Calculated properties

crystal	symmetry	method	electronic DOS in a window of about ±0.4 eV centered on the Fermi energy [states/eV per atom]
HfZr4MoN6	P3m1	PBEsol	0.402